Simulation summary

When a vanadium interstitial in diamond cubic silicon (charge +1, spin 2, about D2d symmetry, nucleus: Si with 4 Si at 2.35 to 2.36 Å, 5.95 Å from the atom with the most spin, mean of 8 alike) is calculated with DD-PBE0 on HSE06 geometries (remark: the ground state is unsure; the isotropic part lacks core polarization), the isotropic hyperfine interaction with the ²⁹Si nucleus is -3.46 MHz and the anisotropic ²⁹Si hyperfine constant b (A∥ = a + 2b) is -0.19 MHz.